{"formula": "Si(100)-(2×1), with one F on each dimer atom", "case": "Cl atom (in CH3AlCl; bonded to Al) of reacted AlMe2Cl (split into CH3AlClF (with F from the slab, on F) and CH3 (on Si)), coverage 0.85 per nm²", "xc": "r2SCAN+rVV10", "remark": "other products may be lower", "d_Cl-Al [Å]": 2.14, "height h above the top non-H atom of the adsorbate-free slab [Å]": 0.1}
{"formula": "[Ca(C₂O₄)(H₂O)₆]⁰(aq)", "case": "dodecahedral, singlet, ligand bound by 2 carboxyl O; ligand, in any protonation state: oxalate", "xc": "B3LYP-D4/C-PCM with no outer waters", "max. harmonic vib. freq. [cm-1]": 3853}
{"formula": "adsorbate-free Al (111) facet", "case": "surface Al atom (bonded to 8 Al, and to Mo of the adsorbate; 0.1 Å above the adsorbate-free surface's top heavy atom) beside the adsorbed product of the step MoCl4* → MoCl3* + Cl* (earlier: MoCl5 dissociates at its bond to Cl), θ = 0.91 nm⁻²", "xc": "r2SCAN ΔSCF on r2SCAN+rVV10 geometries", "remark": "its lab check passed, but had no case like this; the product may have lower forms", "BE(Al 2p3/2) relative to the Fermi edge with single-line experimental calibration [eV]": 72.24, "Al 2p3/2 CLS relative to the substrate component [eV]": -0.41, "initial-state contribution to the substrate-referenced aluminum 2p3/2 binding-energy shift [eV]": -0.47, "Al 2p3/2 final-state shift vs. the substrate line [eV]": 0.06}
{"formula": "hydroxylated α-Al₂O₃(0001) surface with 15.3 bridging OH groups per nm²", "case": "surface O atom (bonded to 2 Al, and to Si of the adsorbate; accepting an H bond from O; 0.2 Å above the adsorbate-free surface's top heavy atom) beside the adsorbed product of the step O-H* + SiMe2(NMe2)2 → O-SiMe2(NMe2)* + HNMe2, θ = 0.73 nm⁻²", "xc": "HSE06 ΔSCF on r2SCAN+rVV10 geometries", "remark": "its lab check passed, but had no case like this; the product may have lower forms", "binding energy E_b of the oxygen 1s level with respect to the vacuum level of the surface without adsorbates (calibrated to one measured line) [eV]": 534.91, "O 1s CLS relative to the substrate component [eV]": 0.75}
{"formula": "In₃Ni₂", "sg": "P3̄m1", "case": "geometry optimized at the r²SCAN level", "xc": "LAK + Boltzmann transport with a constant mean free path", "remark": "the same calculation in r2SCAN missed its lab check", "apparent carrier concentration from the magnitude of the mean Hall coefficient at 295 K [×10²² cm⁻³]": 2.45, "carrier Hall mobility normalised to a mean free path of 1 nm at 295 K [cm2/V·s]": 1.66}
{"formula": "bare GaAs(110)", "case": "Br atom (bonded to Ga of the surface) of reacted HBr (split into Br (on Ga) and H (on As)), coverage 0.74 per nm²", "xc": "r2SCAN+rVV10", "remark": "other products may be lower", "Br–Ga bond length to the surface [Å]": 2.38, "height h above the top non-H atom of the adsorbate-free slab [Å]": 1.6}
{"formula": "hexane adsorbed on bare Cu(111)", "case": "molecular adsorption, coverage 0.67 nm⁻²", "xc": "vdW-DF2", "remark": "the same calculation in r2SCAN+rVV10 missed its lab check", "E_slab+ads − E_slab − E_ads,free [eV]": -0.51}
{"formula": "SiCl₄/Ta(110), clean surface", "case": "coverage 0.81 per nm², reacted: split into SiCl (on Ta) and 3 × Cl (on Ta), 3 Si-Cl bonds opened", "xc": "r2SCAN+rVV10", "remark": "this method missed its lab check; other products may be lower", "ΔE_ads, reactive, from the gas phase (exothermic < 0) [eV]": -7.40}
{"formula": "the fcc Ir(111) / 2 atomic planes of hcp Ru(0001) / fcc Ir(111) junction", "case": "listed from the bottom up, strained by up to 0.4%, close-packed rows parallel, the two leads aligned", "xc": "r2SCAN", "remark": "an idealized interface", "Q_Bader/A of the lower Ir [e/nm²]": -1.9, "ruthenium net Bader charge per unit area [e/nm²]": 3.9, "upper iridium net Bader charge per unit area [e/nm²]": -1.9}
{"formula": "dissociative electron attachment to gas-phase SiHBrI yielding Br⁻ and SiHI", "xc": "r2SCAN-D4//ωB97X-D3(BJ)", "remark": "not checked against measurements", "thermochemical threshold E_th(0 K) [eV]": -0.36}
{"formula": "amorphous InGaZnO₄ quenched at 3 K/ps", "case": "O atom (bonded to 1 In and 2 Ga; 3.00 Å from the defect) at an O vacancy holding one H (charge +1; as H on metal; the missing O was bonded to 2 In, 1 Ga and 1 Zn; nearest metals Ga at 1.6 Å, Zn at 2.0 Å, In at 2.2 Å, In at 2.6 Å and Zn at 3.3 Å)", "xc": "r2SCAN", "remark": "such values missed their lab check; a learned potential made the glass", "oxygen-17 quadrupolar coupling C_Q [MHz]": 4.77, "asymmetry parameter of the nuclear quadrupole interaction": 0.25}
{"formula": "bare (010) face of alpha-phase MoO₃", "case": "ligand transfer O* + COCl2 → O-COCl* + Cl*, which hands Cl to a top Mo atom (originally bonded to 6 O), 1.29 nm² supercell", "xc": "HSE06-D3(BJ)//r2SCAN+rVV10", "remark": "not checked against measurements; the slab may be too thin", "ΔE_ads before reaction (negative if bound) [eV]": -0.32, "reaction energy referenced to the separated reactants [eV]": 0.52}
{"formula": "dissociative ionization of gaseous COI₂ into CI₂ + O⁺ + 2 e⁻ by electron impact", "xc": "CCSD(T)//ωB97X-D3(BJ)", "remark": "not checked against measurements", "thermochemical threshold E_th(0 K) [eV]": 20.72}
{"formula": "bare rutile SnO2(110)", "case": "surface Sn atom (bonded to 6 O; 1.2 Å below the surface's top heavy atom; one of 6 alike)", "xc": "r2SCAN ΔSCF on r2SCAN+rVV10 geometries", "remark": "its lab check passed, but had no case like this", "Sn 3d5/2 CLS relative to the substrate component [eV]": -0.59, "initial-state contribution to the substrate-referenced tin 3d5/2 binding-energy shift [eV]": -0.75, "Sn 3d5/2 final-state shift vs. the substrate line [eV]": 0.16}
{"formula": "In_Ru in RuAl(100) (Al-terminated, site depth 1.3 Å)", "xc": "rev-vdW-DF2", "remark": "this method missed its lab check on pure metals", "E_subst for In replacing Ru, with μ(In) = E(InH₃, gas) − (3/2)E(H₂, gas) and μ(Ru) = E(solid Ru) per atom [eV]": 0.09, "segregation energy ΔE_seg referenced to a like site 4.3 Å beneath the surface (negative values favour this site) [eV]": 1.08}
{"formula": "one Co atom on free-standing graphene with a single C vacancy whose 3 rim atoms are replaced by N", "case": "where it lands", "xc": "r2SCAN+rVV10", "Bader partial charge of cobalt [e]": 0.88, "shortest Co-N distance [Å]": 1.83}
{"formula": "cubic AlP", "case": "C(Al), charge state +1", "xc": "HSE06 (partly with r2SCAN force constants) + T-matrix", "remark": "not checked against measurements; the defect's scattering is probably a little low; a weak resonance can come from the cell's size", "frequency of resonant phonon scattering [THz]": 6.6}
{"formula": "RhScGe", "sg": "Pnma", "case": "r²SCAN meta-GGA geometry, axes labelled c, a, b from longest to shortest", "xc": "HSE06", "ballistic conductance per unit area across the (111) plane [×10¹⁵ S/m²]": 0.230}
{"formula": "bare Co(0001)", "case": "surface Co atom (bonded to 9 Co, and to Al of the adsorbate; level with the adsorbate-free surface's top heavy atom; one of 3 alike) beside reacted AlMe3 (split into CH3Al (on Co) and 2 × CH3 (on Co)), coverage 1.19 per nm²", "xc": "r2SCAN ΔSCF on r2SCAN+rVV10 geometries", "remark": "its lab check passed, but had no case like this; other products may be lower; about the mean of a spin-split line", "Co 2p3/2 CLS relative to the substrate component [eV]": -0.05, "initial-state contribution to the substrate-referenced cobalt 2p3/2 binding-energy shift [eV]": -0.08, "Co 2p3/2 final-state shift vs. the substrate line [eV]": 0.03}
{"formula": "an isolated pair of neutral Li and Zr atoms", "case": "lowest electronic state found, relative to the separate atoms", "xc": "scalar-relativistic r2SCAN", "remark": "not checked against measurements", "potential energy of interaction with the atoms 0.35 Å apart [eV]": 768.2, "potential energy of interaction with the atoms 0.4 Å apart [eV]": 554.5, "potential energy of interaction with the atoms 0.45 Å apart [eV]": 405.3, "potential energy of interaction with the atoms 0.5 Å apart [eV]": 301.2}
{"formula": "the gas-phase dissociative ionization e⁻ + GaCl2(OPh) → GaCl2⁺ + OPh + 2 e⁻", "xc": "r2SCAN-D4//ωB97X-D3(BJ)", "remark": "not checked against measurements", "thermochemical threshold E_th(0 K) [eV]": 10.98}
{"formula": "Mo₅Si₃(100) slab", "sg": "I4/mcm", "case": "outer planes as cut: Si2/Mo2/Mo2Si2/Mo2 at depths of 0.0/0.9/1.6/2.4 Å, axes: 9.7 × 9.7 × 4.9 Å", "xc": "r2SCAN+rVV10//rev-vdW-DF2", "remark": "not checked against measurements", "work function φ [eV]": 5.06}
{"formula": "interstitial Hf near the interface of monoclinic HfO2(001) on amorphous SiO2", "case": "1.1 Å into the amorphous SiO2 from interface 2, bonded to 5 O at charge +4, bonded to 6 O at charge -2", "xc": "HSE06", "remark": "one site in one model; includes a wider rearrangement of the stack; the defect moves or rebonds away from this site; this method missed its lab check", "thermodynamic transition level ε(0/-2) relative to the valence band maximum of amorphous SiO₂ [eV]": 6.24, "thermodynamic transition level (0/-2), energy below the conduction band minimum of amorphous SiO₂ [eV]": 1.23}
{"formula": "gas-phase reaction InH2(NMe2) → InH + HNMe2", "xc": "transition-state theory on CCSD(T)//PBE0-D3(BJ)", "remark": "not checked against measurements", "decadic logarithm of k∞ in s⁻¹ at a temperature of 200 °C": -7.4, "decadic logarithm of k∞ in s⁻¹ at a temperature of 300 °C": -3.7, "decadic logarithm of k∞ in s⁻¹ at a temperature of 400 °C": -1.1}
{"formula": "isolated slab with 8 metal-atom layers built from bulk ferroelectric Pca21 ZrO₂ in the (101) orientation", "case": "polar axis ∥ c, double-sided NH₃ adsorption at 1 per 37 Å² per face", "xc": "r2SCAN on r2SCAN+rVV10 geometries", "remark": "not checked against measurements; includes the effect of the field from its faces' net charge; it may have no barrier to the lower form; only metastable", "slab energy in excess of the bulk crystal and free NH₃ at 0 K, divided by the total area of both surfaces [J/m2]": 1.273, "E − E_ref (ref.: bulk monoclinic P21/c with isolated NH₃ at 0 K) [meV per cation]": 418.3, "ΔE per adsorbed NH₃ with respect to the clean film (negative when adsorption is favored) [eV]": -1.453}
{"formula": "Al₃Ni₂", "sg": "P3̄m1", "case": "nickel-on-aluminum-site plus aluminum monovacancy pair", "xc": "RPBE", "remark": "the same calculation in r2SCAN missed its lab check on diffusion in compounds; its lowest form is Ni vacancy plus 2 × Ni on Al's site; a lower path may exist", "migration barrier perpendicular to the c axis [eV]": 1.24, "sum of defect formation energy and basal-plane migration barrier, stoichiometric crystal at 300 °C [eV]": 5.84, "E_m (⊥ c) from the lowest metastable minimum on the path [eV]": 0.95, "E_sp − E_unrec (⊥ c), saddle point minus unreconstructed defect [eV]": 1.01, "migration energy along the c axis [eV]": 1.33, "c-axis diffusion activation energy Q, E_f + E_m, stoichiometric composition at 300 °C [eV]": 5.94}
{"formula": "the reaction CH3CH2CH2CH3* → CH3CH2CH2CH2* + H* on N/Ti-terminated TiN(100)", "xc": "harmonic transition-state theory on r2SCAN+rVV10//rev-vdW-DF2", "remark": "the same calculation in rev-vdW-DF2 missed its lab check on barriers", "log₁₀ of the forward rate constant k_f (s⁻¹) at 200 °C": -2.9, "log₁₀ of the forward rate constant k_f (s⁻¹) at 300 °C": -0.4, "log₁₀ of the forward rate constant k_f (s⁻¹) at 400 °C": 1.4, "common logarithm of the rate constant of the back reaction in s⁻¹ per site, at 300 °C and unit coverages": 6.7, "log10 of the reactive sticking probability at 300 °C": -11.7}
{"formula": "hydrogen interstitial close to the amorphous Al₂O₃/amorphous InGaZn₄O₇ interface", "case": "d = 4.5 Å from interface 1 into a-Al₂O₃, bonding: 1 O (q = +1), 2 Al (q = -1)", "xc": "HSE06", "remark": "one site in one model; one charge is only metastable; this method missed its lab check", "thermodynamic transition level ε(+1/-1) relative to the valence band maximum of amorphous Al₂O₃ [eV]": 3.82, "thermodynamic transition level (+1/-1), energy below the conduction band minimum of amorphous Al₂O₃ [eV]": 1.62}
{"formula": "amorphous oxide with a metal composition of In:Ga:Zn = 2:1:2", "case": "Ga atom (with a share of the trapped electrons; neighbours O at 1.86, 1.91 and 1.91 Å; nearest metal Ga at 2.57 Å; 1.65 Å from the defect) at an O vacancy (charge 0; the missing O was bonded to 2 Ga and 1 Zn; nearest metals Ga at 1.4 Å, Ga at 1.7 Å, Zn at 2.0 Å, Zn at 3.0 Å and In at 3.2 Å)", "xc": "r2SCAN ΔSCF", "remark": "not checked against measurements; a learned potential made the glass", "Ga 2p core-level shift (CLS) from the mean Ga binding energy in the pristine film [eV]": -0.35}
{"formula": "4H-SiC", "case": "Siᵢ, 4H polytype, charge 0, Cs symmetry, local vibrational mode: the highest of 4 found about its light atoms, mainly a stretch of C-Si", "xc": "r2SCAN", "remark": "further local modes may be missing", "isotopic shift Δν in the harmonic approximation (³⁰Si relative to ²⁸Si at the Si atom of the defect) [cm-1]": -4.5}
{"formula": "MoSi₂", "sg": "I4/mmm", "case": "Ti(Mo), element-rich limits at μ_i = μ_i(pure element) or where a vacancy formation energy reaches zero, other compounds neglected", "xc": "RPBE on r2SCAN geometries", "remark": "not checked against measurements; may not be converged with the cell's size", "heat of solution of bulk titanium at the Mo-rich limit [eV]": 0.34, "heat of solution of bulk titanium at the Si-rich limit [eV]": -1.04}
{"formula": "zinc-blende SiGe", "sg": "F-43m", "case": "Ta on Si's site, an ordered alloy, net spin 1 μB at charge 0 and 2 μB at charge -1", "xc": "HSE06", "remark": "such values missed their lab check", "free-to-bound emission linewidth at 0 K (electron capture in charge state 0) [eV]": 0.06, "spectral width of the emission at T = 0 K (h⁺ capture, initial q = -1) [eV]": 0.06}